Calculated properties

[r²SCAN] Ga7AlP8 (Pm), neutral Ga vacancy (site 3 of 5), 32-atom cell, from the pure elements: formation enthalpy = 4.80 eV
[MACE-MPA-0 (machine-learned potential)] YMnAu₄(110) (P4/mmm, tetragonal), d_slab = 7.5 Å: surface energy = 0.71 J m⁻²
[r2SCAN+D3(BJ)] TaMoS₃Se (P3m1, trigonal), Sb at the Se position (next to 3 Ta), 1 in every 6 substituted: cell length a = 3.259 angstrom, length of lattice vector c = 25.33 angstrom, average bond length at the dopant site (3 nearest neighbors) = 2.925 angstrom, volume change per atom = 0.453 %
[HSE06] alpha″-Fe₈N(101), d_slab = 16.5 Å (remark: doubtful: it includes the strain energy of another functional's geometry): surface energy = 2.26 J m⁻²